DFT results

* Mo((CH3)3CN)2(HN(CH3)2)(NH) adsorbed on Mo/N-terminated β-Mo2N(001): rev-vdW-DF2 C–C bond length in the adsorbate 1.54 Å